An O atom (bonded to 3 Ga; 2.84 Å from the defect) at an O vacancy (charge +2; the missing O was bonded to 2 In and 2 Zn; nearest metals Zn at 2.2 Å, Zn at 2.7 Å, In at 2.9 Å, Ga at 3.1 Å and Ga at 3.1 Å) in amorphous In-Ga-Zn oxide (In:Ga:Zn = 3:1:1) was studied in LAK on r2SCAN geometries (remark: such values missed their lab check; a learned potential made the glass), where its ¹⁷O QCC (C_Q) equals 5.01 MHz.
An O atom (bonded to 1 Ga and 2 Zn; 3.12 Å from the defect) at an O vacancy holding one H (charge -1; as H on metal; the missing O was bonded to 2 Ga and 2 Zn; nearest metals Zn at 2.0 Å, Ga at 2.0 Å, Zn at 2.0 Å, Ga at 2.4 Å and Zn at 3.3 Å) in amorphous form of InGaZnO$_{4}$ was studied in LAK on r2SCAN geometries (remark: such values missed their lab check; a learned potential made the glass; metals trap two of the electrons, and in HSE06 such forms are almost never as stable as charge +1), where its ¹⁷O QCC (C_Q) equals -3.21 MHz.
An O atom (bonded to 2 In and 1 Zn at 1.94 to 2.19 Å) in non-crystalline In-Zn oxide of metal composition In:Zn = 1:3 (pristine, quenched model 2) was studied in HSE06 on r2SCAN geometries (remark: such values missed their lab check; a learned potential made the glass), where its ¹⁷O QCC (C_Q) equals 3.04 MHz.
An O atom (bonded to 1 In and 2 Ga; 3.11 Å from the defect) at an O vacancy holding two H (charge 0; as two H on metals; the missing O was bonded to 1 In and 3 Zn; nearest metals Zn at 1.8 Å, In at 2.1 Å, Zn at 2.1 Å, Zn at 2.6 Å and Zn at 3.5 Å) in amorphous In-Ga-Zn oxide (In:Ga:Zn = 1:1:2) was studied in LAK on r2SCAN geometries (remark: such values missed their lab check; a learned potential made the glass), where its ¹⁷O QCC (C_Q) equals -3.94 MHz.
Within LAK on r2SCAN geometries, an O atom (bonded to 1 In, 1 Ga and 1 Zn; 2.74 Å from the defect) at an O vacancy (charge +2; the missing O was bonded to 4 In; nearest metals In at 2.1 Å, In at 2.2 Å, In at 2.6 Å, In at 2.9 Å and In at 3.5 Å) in In-Ga-Zn oxide (amorphous, 2:1:1 metal atomic ratio) (remark: such values missed their lab check; a learned potential made the glass) is found to have a ¹⁷O QCC (C_Q) of 2.80 MHz.
Within DFT-r2SCAN, an O atom (bonded to 1 In and 2 Ga; 3.71 Å from the defect) at interstitial H (charge -1; as a hydroxyl; nearest metals Zn at 2.3 Å, Ga at 2.5 Å, Zn at 2.6 Å, In at 2.8 Å and Zn at 2.9 Å) in amorphous In-Ga-Zn oxide (In:Ga:Zn = 4:2:3) (remark: such values missed their lab check; a learned potential made the glass; it may ionize in a larger cell; metals trap two of the electrons, and in HSE06 such forms are almost never as stable as charge +1; includes a lasting rearrangement of the glass) is found to have a ¹⁷O QCC (C_Q) of 4.60 MHz and an electric field gradient asymmetry parameter of 0.60.
An O atom (bonded to 2 In, 1 Ga and 1 Zn at 1.85 to 2.20 Å) in In-Ga-Zn oxide (amorphous, 2:3:1 metal atomic ratio) (pristine, quenched model 1) was studied in r2SCAN with semicore states (remark: such values missed their lab check; a learned potential made the glass), where its ¹⁷O QCC (C_Q) equals -2.92 MHz.
Within DFT-r2SCAN, an O atom (bonded to 2 Ga and 1 Zn; 3.89 Å from the defect) at interstitial H (charge -1; as H on metal; nearest metals In at 2.0 Å, In at 2.1 Å, In at 2.3 Å, Zn at 2.8 Å and Ga at 3.4 Å) in In-Ga-Zn oxide (amorphous, 5:1:3 metal atomic ratio) (remark: such values missed their lab check; a learned potential made the glass; usually not the lowest form at this charge) is found to have a ¹⁷O QCC (C_Q) of 4.11 MHz and an electric field gradient asymmetry parameter of 0.55.
An O atom (bonded to 3 In and 1 Ga; 2.70 Å from the defect) at interstitial H (charge -1; as a hydroxyl; nearest metals In at 2.4 Å, In at 2.4 Å, In at 2.5 Å, In at 2.9 Å and Ga at 3.0 Å) in amorphous In-Ga-Zn oxide (In:Ga:Zn = 4:1:1) was studied in LAK on r2SCAN geometries (remark: such values missed their lab check; a learned potential made the glass; metals trap two of the electrons, and in HSE06 such forms are almost never as stable as charge +1; includes a lasting rearrangement of the glass), where its ¹⁷O QCC (C_Q) equals 2.14 MHz.
An O atom (bonded to 1 In and 2 Ga at 1.90 to 2.15 Å) in amorphous In-Ga oxide (In:Ga = 1:2) (defect-free, quenched sample 2) was studied in HSE06 on r2SCAN geometries (remark: such values missed their lab check; a learned potential made the glass), where its ¹⁷O QCC (C_Q) equals 3.37 MHz.
An O atom (bonded to 3 In and 1 Zn; 3.20 Å from the defect) at interstitial H (charge -1; as a hydroxyl; nearest metals In at 2.6 Å, In at 2.7 Å, In at 3.0 Å, In at 3.0 Å and In at 3.1 Å) in In-Ga-Zn oxide (amorphous, 3:1:2 metal atomic ratio) was studied in HSE06 on r2SCAN geometries (remark: such values missed their lab check; a learned potential made the glass; the structure isn't a minimum in HSE06; it may ionize in a larger cell; metals trap two of the electrons, and in HSE06 such forms are almost never as stable as charge +1; includes a lasting rearrangement of the glass), where its ¹⁷O QCC (C_Q) equals 2.55 MHz.
Within LAK on r2SCAN geometries, an O atom (bonded to 1 Ga and 3 Zn; to 1 Ga and 2 Zn without the defect; 3.81 Å from the defect) at an O vacancy holding one H (charge +1; as H on metal; the missing O was bonded to 1 Ga and 3 Zn; nearest metals Ga at 1.7 Å, Zn at 2.1 Å, Zn at 2.1 Å, Zn at 2.3 Å and Ga at 3.0 Å) in amorphous In-Ga-Zn oxide (In:Ga:Zn = 1:3:2) (remark: such values missed their lab check; a learned potential made the glass) is found to have a ¹⁷O QCC (C_Q) of -3.50 MHz.
Within DFT-r2SCAN, an O atom (of a hydroxyl; neighbours Ga at 1.93 Å (which has 5 O), Ga at 1.96 Å (5 O); H at 0.981 Å; 0.98 Å from the defect) at interstitial H (charge -1; as a hydroxyl; nearest metals Ga at 2.4 Å, Ga at 2.5 Å, Ga at 2.5 Å, Ga at 2.6 Å and Ga at 2.7 Å) in amorphous form of Ga$_{2}$O$_{3}$ (remark: such values missed their lab check; a learned potential made the glass; metals trap two of the electrons, and in HSE06 such forms are almost never as stable as charge +1; includes a lasting rearrangement of the glass) is found to have a ¹⁷O QCC (C_Q) of 4.53 MHz and an electric field gradient asymmetry parameter of 0.58.
Within DFT-r2SCAN, an O atom (bonded to 1 Ga and 2 Zn at 1.84 to 1.95 Å) in amorphous In-Ga-Zn oxide (In:Ga:Zn = 2:2:1) (defect-free, quenched sample 5) (remark: such values missed their lab check; a learned potential made the glass; the sign means little, as η is near 1) is found to have a ¹⁷O QCC (C_Q) of -3.48 MHz and an electric field gradient asymmetry parameter of 0.95.
Within DFT-r2SCAN, an O atom (bonded to 2 In and 1 Ga; 3.23 Å from the defect) at interstitial H (charge +1; as a hydroxyl; nearest metals In at 2.6 Å, In at 2.7 Å, In at 2.7 Å, In at 3.0 Å and Ga at 3.0 Å) in non-crystalline In-Ga oxide of metal composition In:Ga = 1:1 (remark: such values missed their lab check; a learned potential made the glass; includes a lasting rearrangement of the glass) is found to have a ¹⁷O QCC (C_Q) of 5.56 MHz and an electric field gradient asymmetry parameter of 0.21.
Within HSE06 on r2SCAN geometries, an O atom (bonded to 2 Ga and 1 Zn; 3.42 Å from the defect) at interstitial H (charge -1; as H on metal; nearest metals Ga at 1.7 Å, Ga at 1.8 Å, Ga at 3.2 Å, Ga at 3.3 Å and Ga at 3.6 Å) in non-crystalline Ga-Zn oxide of metal composition Ga:Zn = 2:1 (remark: such values missed their lab check; a learned potential made the glass; usually not the lowest form at this charge; includes a lasting rearrangement of the glass) is found to have a ¹⁷O QCC (C_Q) of 4.27 MHz.